FeMn$_3$B$_{16}$ (space group #10) by r2SCAN meta-GGA => shear modulus 252 GPa, Young's modulus 582 GPa
Ni$_4$CoFe$_3$B$_4$ (space group #39) by r2SCAN meta-GGA (remark: the magnetic order is undecided) => largest atomic moment 2.54 μB, magnetisation 1.02 T, size of the spin polarisation at Fermi level 47 %, lead of parallel spins over the best other order 0.0 meV per magnetic atom
InFeO$_3$ (space group #33) by r2SCAN meta-GGA => calculated least direct gap 1.95 eV
Cs$_8$CrO$_5$N$_9$F (space group #1) by r²SCAN+rVV10 => volume 23 Å³ per atom
K12Ga5Ge7H41 (space group Pm) by r2SCAN meta-GGA => bulk modulus 13 GPa
ZrMgSe$_3$ (space group #74) by r²SCAN+rVV10 => density 4.61 g/cm³, energy above competing phases 44 meV/atom, cohesive energy 4.67 eV/atom
TiGe$_2$N$_4$ (space group #74) by r2SCAN meta-GGA => net moment 0.0 μB per atom
Cu$_3$O$_2$ (space group #65) by r²SCAN+U => largest atomic moment 0.65 μB, magnetisation 0.00 T, lead of parallel spins over the best other order -22 meV per magnetic atom
LaCo2AlO5 (space group P3c1) by r²SCAN+U => energy of formation -2.4 eV per atom
In$_3$CuTe$_5$ (space group #156) by r²SCAN+rVV10 => volume 32 Å³ per atom
Al$_3$In$_3$Cu$_4$Te$_{11}$ (space group #20), without spin polarization by r²SCAN+rVV10 => volume 30 Å³ per atom
NbRuS4 (space group Pm) by r²SCAN+rVV10 => volume 19 Å³ per atom